Simulation summary

| crystal | system | functional | largest C–Al–C bond angle [degrees] |
|---|---|---|---|
| gaseous AlMe3(AsH3)⁺ | doublet, cation of: (arsine)trimethylaluminium | ωB97X-D3(BJ) | 138 |